Computed values

- Mg solute at the Σ7(0001) twist GB in hcp Ru, number of solute atoms per unit GB area = 0.75 nm⁻²: RPBE (remark: the same calculation in r2SCAN missed its lab check) lowest segregation energy E_seg,min with respect to the most stable solute site in bulk Ru (negative if bound) -0.70 eV